## α-quartz SiO2 [P3221], N on O's site next to interstitial Cu, charge -1, spin 1/2, about C1 symmetry, nucleus: O with 2 Si at 1.61 to 1.62 Å, 3.11 Å from the atom with the most spin
r2SCAN on HSE06 geometries results
remark: this charge is never the stable one; in a test radical the isotropic part was over 25% off the all-electron value
isotropic part of the ¹⁷O hyperfine tensor: -8.25 MHz
anisotropic ¹⁷O hyperfine coupling constant b (A∥ = a + 2b): -1.02 MHz

## m-HfO2, interstitial Cu (Cu_{i}), charge 0, spin 1/2, about C1 symmetry, nucleus: O with 1 Cu at 1.96 Å and 3 Hf at 2.11 to 2.16 Å, 1.96 Å from the atom with the most spin
PBEsol on HSE06 geometries results
remark: this charge is never the stable one
isotropic part of the ¹⁷O hyperfine tensor: -23.6 MHz
anisotropic ¹⁷O hyperfine coupling constant b (A∥ = a + 2b): -10.9 MHz
¹⁷O CQ: -2.22 MHz
site spin magnetisation (Voronoi-cell integration): 0.069 electrons

## sapphire (Al2O3), interstitial Fe (Fe_{i}), charge +1, spin 3/2, about Ci symmetry, nucleus: O with 4 Al at 1.88 to 2.04 Å and 1 Fe at 2.06 Å, 2.06 Å from the atom with the most spin, mean of 4 alike
DFT-HSE06 results
isotropic part of the ¹⁷O hyperfine tensor: -12.9 MHz
anisotropic ¹⁷O hyperfine coupling constant b (A∥ = a + 2b): -2.36 MHz
¹⁷O CQ: 1.60 MHz
EFG asymmetry (Vxx − Vyy)/Vzz: 0.45
site spin magnetisation (Voronoi-cell integration): 0.042 electrons
net s-electron spin within the atom's projector augmented-wave sphere: 0.004 electrons

## m-ZrO2, N substitutional on O (N_{O}), charge 0, spin 1/2, on the O site with 3 Zr at a mean 2.09 Å, about C1 symmetry, nucleus: O with 3 Zr at 2.04 to 2.17 Å, 2.79 Å from the atom with the most spin
DFT-HSE06 results
remark: this charge is never the stable one
isotropic part of the ¹⁷O hyperfine tensor: -11.4 MHz
anisotropic ¹⁷O hyperfine coupling constant b (A∥ = a + 2b): -5.68 MHz
site spin magnetisation (Voronoi-cell integration): 0.033 electrons
net s-electron spin within the atom's projector augmented-wave sphere: 0.002 electrons
site-projected net spin of p character (PAW sphere): 0.028 electrons

## β-Ga2O3 [C2/m], Cu on Ga's site, charge -1, spin 1/2, on the Ga site with 6 O at a mean 2.00 Å, about C1 symmetry, nucleus: O with 2 Ga at 1.80 to 1.89 Å and 1 Cu at 2.05 Å, 2.05 Å from the atom with the most spin
PBEsol on HSE06 geometries results
isotropic part of the ¹⁷O hyperfine tensor: -17.6 MHz
anisotropic ¹⁷O hyperfine coupling constant b (A∥ = a + 2b): -8.97 MHz
site spin magnetisation (Voronoi-cell integration): 0.052 electrons

## C-type Y2O3, Y-site vacancy (V_{Y}), charge +1, spin 1, on the Y site with 6 O at a mean 2.28 Å, about C1 symmetry, nucleus: O with 3 Y at 2.15 to 2.23 Å, 3.14 Å from the atom with the most spin
DFT-HSE06 results
remark: the state is in doubt
isotropic part of the ¹⁷O hyperfine tensor: -3.26 MHz
anisotropic ¹⁷O hyperfine coupling constant b (A∥ = a + 2b): -4.08 MHz
site spin magnetisation (Voronoi-cell integration): 0.048 electrons
net s-electron spin within the atom's projector augmented-wave sphere: 0.001 electrons
site-projected net spin of p character (PAW sphere): 0.044 electrons

## zincite (ZnO), vacancy–Sn defect pair (V_{Zn}–Sn_{Zn}), charge +2, spin 1, about Cs symmetry, nucleus: O with 3 Zn at 2.00 to 2.02 Å, with the most spin, mean of 2 alike
r2SCAN on HSE06 geometries results
remark: in a test radical the isotropic part was over 25% off the all-electron value
isotropic part of the ¹⁷O hyperfine tensor: -36.7 MHz
anisotropic ¹⁷O hyperfine coupling constant b (A∥ = a + 2b): -44.1 MHz

## InGaZnO4 [P2/m], Sb substitutional on Ga (Sb_{Ga}), Ga and Zn ordered in rows, charge +1, spin 1/2, about Cs symmetry, nucleus: O with 1 Sb at 2.02 Å and 3 In at 2.25 to 2.27 Å, 2.02 Å from the atom with the most spin
PBEsol on HSE06 geometries results
remark: this charge is never the stable one
isotropic part of the ¹⁷O hyperfine tensor: -74.1 MHz
anisotropic ¹⁷O hyperfine coupling constant b (A∥ = a + 2b): -12.7 MHz
¹⁷O CQ: -3.60 MHz
site spin magnetisation (Voronoi-cell integration): 0.086 electrons

## HfSiO4 [I4_1/amd], Hf-site vacancy (V_{Hf}), charge -3, spin 1/2, about Cs symmetry, nucleus: O with 1 Si at 1.69 Å and 1 Hf at 2.35 Å, with the most spin
DD-PBE0 on HSE06 geometries results
remark: this charge is never the stable one
isotropic part of the ¹⁷O hyperfine tensor: -40.3 MHz
anisotropic ¹⁷O hyperfine coupling constant b (A∥ = a + 2b): -132 MHz
¹⁷O CQ: -14.9 MHz
site spin magnetisation (Voronoi-cell integration): 0.893 electrons

## bixbyite In2O3, vacancy–Mg defect pair (V_{In}–Mg_{In}), charge 0, spin 1, on the In site with 6 O at a mean 2.18 Å and the In site with 6 O at a mean 2.19 Å, about C1 symmetry, nucleus: O with 3 In at 2.07 to 2.15 Å, 2.82 Å from the atom with the most spin
r2SCAN on HSE06 geometries results
remark: in a test radical the isotropic part was over 25% off the all-electron value
isotropic part of the ¹⁷O hyperfine tensor: -5.03 MHz
anisotropic ¹⁷O hyperfine coupling constant b (A∥ = a + 2b): -4.60 MHz

## HfZrO4 [Pc], Al substitutional on Hf (Al_{Hf}), polar orthorhombic phase, Hf and Zr in alternate (001) planes, charge 0, spin 1/2, about C1 symmetry, nucleus: O with 1 Hf at 2.02 Å and 2 Zr at 2.02 to 2.12 Å, 2.81 Å from the atom with the most spin
DFT-HSE06 results
remark: a lower, rearranged state exists
isotropic part of the ¹⁷O hyperfine tensor: -3.36 MHz
anisotropic ¹⁷O hyperfine coupling constant b (A∥ = a + 2b): -2.90 MHz
¹⁷O CQ: -1.02 MHz
EFG asymmetry (Vxx − Vyy)/Vzz: 0.75
site spin magnetisation (Voronoi-cell integration): 0.014 electrons
net s-electron spin within the atom's projector augmented-wave sphere: 0.001 electrons

## rock-salt MgO, N substitutional on O (N_{O}), charge +1, spin 1, about D3d symmetry, nucleus: O with 6 Mg at 2.10 to 2.15 Å, 2.92 Å from the atom with the most spin, mean of 6 alike
r2SCAN on HSE06 geometries results
remark: in a test radical the isotropic part was over 25% off the all-electron value
isotropic part of the ¹⁷O hyperfine tensor: -5.42 MHz
anisotropic ¹⁷O hyperfine coupling constant b (A∥ = a + 2b): -5.54 MHz